crystal  symmetry  case  functional  remark  result
amorphous In-Ga-Zn-O (In:Ga:Zn = 1:3:2)  -  O atom (bonded to 1 In, 1 Ga and 1 Zn at 1.92 to 2.05 Å), pristine, quenched model 8  r2SCAN with semicore states  such values missed their lab check; a learned potential made the glass  oxygen-17 quadrupolar coupling C_Q 3.57 MHz
Cu2O  Pn-3m  interstitial H, net spin 1 μB at charge 0 and 0 μB at charge -1, in a metastable form at charge 0  r²SCAN  this method missed its lab check  (0/-1) thermodynamic transition level above the valence band edge 0.34 eV; (0/-1) thermodynamic transition level below the conduction band edge 0.46 eV